First-principles data

The reaction O-H* + RuCpEt(CO)2 → O-RuEt(CO)2* + CpH (RuCpEt(CO)2 = dicarbonyl(cyclopentadienyl)(ethyl)ruthenium) at a full inhibitor layer of (dimethylamino)trimethylsilane (bound by SiMe3(NMe2) + H* → SiC3H9* + C2H7N; 2.8 per nm²) on amorphous SiO2 with 4.1×10¹⁴ OH/cm² (lateral cell area 1.45 nm², under 10 Pa of gas) was studied in transition-state theory on ωB97M-V//r²SCAN+rVV10 (remark: not checked against measurements; a higher saddle may lie on the way; an unconfirmed saddle; one patch of a glass that a learned potential made; the separated products may be too high; the slab has a lower form; with estimated vibrations), where its log10 of the site-normalised net rate (s⁻¹) at 150 °C, parallel reactions not considered equals -31.1, its log10 of the site-normalised net rate (s⁻¹) at 250 °C, parallel reactions not considered equals -25.5 and its log10 of the site-normalised net rate (s⁻¹) at 350 °C, parallel reactions not considered equals -21.7.